Calculated properties

Compound, Symmetry, Functional, Result
LaNi4Si, Cmmm, DFT-r2SCAN, mean on site force constant (La) 113 N/m; mean on site force constant (Ni) 118 N/m; mean on site force constant (Si) 147 N/m
ordered BaTe0.5Se2.5, "Cm, No. 8", r2SCAN+rVV10, mean on site force constant (Ba) 46 N/m; mean on site force constant (Te) 105 N/m; mean on site force constant (Se) 81 N/m
ordered Ba0.5Ca0.5MgGe, "P-3m1, No. 164", DFT-r2SCAN, mean on site force constant (Ba) 50 N/m; mean on site force constant (Ca) 74 N/m; mean on site force constant (Mg) 74 N/m; mean on site force constant (Ge) 72 N/m
Ni3(BO3)2 (nickel orthoborate), "Pnnm, No. 58", r2SCAN+U, mean on site force constant (Ni) 201 N/m; mean on site force constant (B) 589 N/m; mean on site force constant (O) 331 N/m
Cu1 In1 Mg2 S4, "I-42m, No. 121", DFT-r2SCAN, mean on site force constant (Cu) 50 N/m; mean on site force constant (Mg) 114 N/m; mean on site force constant (In) 161 N/m; mean on site force constant (S) 136 N/m
rocksalt lanthanum arsenide, -, r2SCAN+rVV10, mean on site force constant (La) 108 N/m; mean on site force constant (As) 88 N/m
GaVO4 (gallium vanadate), "Cmcm, No. 63", DFT-r2SCAN, mean on site force constant (Ga) 239 N/m; mean on site force constant (V) 794 N/m; mean on site force constant (O) 265 N/m
Fe1 K1 Se2, "C2/c, No. 15", r2SCAN+rVV10, mean on site force constant (K) 23 N/m; mean on site force constant (Fe) 176 N/m; mean on site force constant (Se) 107 N/m
BaCaGaF7, P2/c, DFT-r2SCAN, mean on site force constant (Ba) 92 N/m; mean on site force constant (Ca) 144 N/m; mean on site force constant (Ga) 392 N/m; mean on site force constant (F) 113 N/m
mu-Nb7Co6, -, DFT-r2SCAN, mean on site force constant (Nb) 159 N/m; mean on site force constant (Co) 152 N/m
Sb2Te3 (antimony telluride), "P-3m1, No. 164", r2SCAN+rVV10, mean on site force constant (Sb) 70 N/m; mean on site force constant (Te) 66 N/m
Cr3 In1 Mn2 Se8, "R-3m, No. 166", DFT-r2SCAN, mean on site force constant (Mn) 97 N/m; mean on site force constant (In) 120 N/m; mean on site force constant (Cr) 157 N/m; mean on site force constant (Se) 120 N/m
Ge1 Mn1 S3, "P2_1/c, No. 14", r2SCAN+rVV10, mean on site force constant (Mn) 88 N/m; mean on site force constant (Ge) 266 N/m; mean on site force constant (S) 141 N/m
orthorhombic strontium cerate, -, DFT-r2SCAN, mean on site force constant (Sr) 103 N/m; mean on site force constant (Ce) 295 N/m; mean on site force constant (O) 111 N/m
Ag2 Ga1 Sc1 Se4, "I-4, No. 82", r2SCAN+rVV10, mean on site force constant (Ag) 49 N/m; mean on site force constant (Sc) 157 N/m; mean on site force constant (Ga) 152 N/m; mean on site force constant (Se) 124 N/m
C12H26Cl2N2O2, "P-1, No. 2", r2SCAN+rVV10, mean on site force constant (C) 802 N/m; mean on site force constant (H) 231 N/m; mean on site force constant (O) 492 N/m; mean on site force constant (N) 900 N/m; mean on site force constant (Cl) 42 N/m
HgGa4As4Se, R3m, r2SCAN+rVV10, mean on site force constant (Hg) 85 N/m; mean on site force constant (Ga) 154 N/m; mean on site force constant (As) 178 N/m; mean on site force constant (Se) 125 N/m
Ag1 Ge1 In1 Te4, "I-4, No. 82", r2SCAN+rVV10, mean on site force constant (Ag) 48 N/m; mean on site force constant (In) 110 N/m; mean on site force constant (Ge) 161 N/m; mean on site force constant (Te) 101 N/m
RbOH (rubidium hydroxide), "Cmc2_1, No. 36", DFT-r2SCAN, mean on site force constant (Rb) 40 N/m; mean on site force constant (O) 285 N/m; mean on site force constant (H) 266 N/m
altaite (lead telluride), -, r2SCAN+rVV10, mean on site force constant (Pb) 41 N/m; mean on site force constant (Te) 56 N/m
Ca1 Fe1 O7 P2, "P-1, No. 2", r2SCAN+U, mean on site force constant (Ca) 114 N/m; mean on site force constant (Fe) 138 N/m; mean on site force constant (P) 1027 N/m; mean on site force constant (O) 358 N/m
Ir1 O12 Y6, "R-3, No. 148", DFT-r2SCAN, mean on site force constant (Y) 234 N/m; mean on site force constant (Ir) 683 N/m; mean on site force constant (O) 185 N/m
Ag2 O6 Te1 Zn2, "C2/m, No. 12", DFT-r2SCAN, mean on site force constant (Ag) 116 N/m; mean on site force constant (Zn) 141 N/m; mean on site force constant (Te) 703 N/m; mean on site force constant (O) 213 N/m
CdP2 (cadmium diphosphide), "I4_122, No. 98", DFT-r2SCAN, mean on site force constant (Cd) 79 N/m; mean on site force constant (P) 186 N/m